With r2SCAN on HSE06 geometries, we obtain for an interstitial Cu atom adjacent to Lu at the Hf position (Cu_i–Lu_Hf) in m-hafnium(IV) oxide (charge -1, spin 1/2, about C1 symmetry, nucleus: O with 4 Hf at 2.11 to 2.30 Å, 2.87 Å from the atom with the most spin) (remark: this charge is never the stable one; in a test radical the isotropic part was over 25% off the all-electron value) a Fermi contact hyperfine coupling a_iso of ¹⁷O of -19.4 MHz and an A_dip(¹⁷O) (A∥ = A_iso + 2A_dip) of -7.59 MHz.